Computed values

We ran DFT (LDA) on BaSrHfZrO₆ in C2/c (remark: doubtful: it includes the strain energy of another functional's geometry) and found that its BaSrHf₂O₆–BaSrZr₂O₆ mixing energy (Cmcm endmembers as reference) is 0.319 meV/atom.